Calculated properties

Crystal & Symmetry & Functional & Magnetization M [Bohr magnetons per atom] \\
\hline
Ru2Ir7C & P-6m2 & r²SCAN & 0.0 \\